Simulation summary

amorphous SiO2 with 4.1 OH per nm², carrying the product of O-H* + Mo(cht)(CO)3 → O-Mo(CO)3(cht·H)*, reaction Mo(CO)3(cht·H)* + H2 → MoH(CO)3* + cht·H2, cell footprint 1.45 nm² | ωB97M-V//r²SCAN+rVV10 (remark: not checked against measurements; one patch of a glass that a learned potential made; the slab has a lower form) | energy barrier with respect to the adsorbed state: 1.42 eV | apparent activation energy relative to the separated reactants: 1.24 eV | energy of the adsorbed products relative to the separated reactants: 0.26 eV | ΔE_rxn (separated reactants → separated products): 1.38 eV | reaction energy from the separated reactants to the separated products, with the surface annealed: 0.97 eV | energy required to desorb the gaseous product: 1.12 eV
Si(100)-(2×1) slab fully H-capped at the dimers, one H per dimer atom, etch step (*Ge)2(*GeH)SiF + HF(g) → (*Ge)2SiF2 + *GeH2 (HF breaking the Si-Ge dimer bond; Ge in place of three of the site's Si neighbours), simulation cell with a 1.18 nm² cross-section parallel to the surface | ωB97M-V//r²SCAN+rVV10 (remark: r2SCAN+rVV10 missed its lab check on barriers) | reaction barrier with respect to the adsorbed reactant: 1.45 eV | ETS relative to the separated reactants: 1.16 eV | barrier height for the reverse reaction: 2.64 eV
clean Si(001)-2×1, reaction Ge2H6(g) → Ge2H5* + H* (dissociative adsorption) at the two atoms of one dimer (bare Ge and bare Ge), 2.36 nm² cell | HSE06-D3(BJ)//r²SCAN+rVV10 (remark: r2SCAN+rVV10 missed its lab check on barriers; a barrierless path may exist) | activation energy with respect to the adsorbed reactant: 0.71 eV | TS energy vs. separated reactants: -0.21 eV | reverse activation barrier Ea(rev): 2.10 eV | max(Ej − Ei) over all states i and later states j of the reaction path: 0.71 eV